First-principles data

When Al1 Mo3 (Fm-3m) is calculated with vdW-DF3-opt2, the lowest optical phonon at the zone centre (negative if imaginary) is 169.3 cm⁻¹.
We ran LDA on S3 Ti1 (P21/m) (+3% shear strain between [010] and [001]) and found that its energy relative to the unstrained cell is 1.356 meV/atom and its shear stress is 0.836 GPa.